Co2CuAl2 in I4/mmm, (110) surface, 6.0 Å film
functional: r²SCAN
magnetic moment: 0.58 μB per atom

(001) Pd3PtGe2 surface in C2/c, #15, 7.6 Å thick film
functional: mBEEF
density of states N(E) averaged over approximately E_F ± 0.2 eV: 0.367 states/eV per atom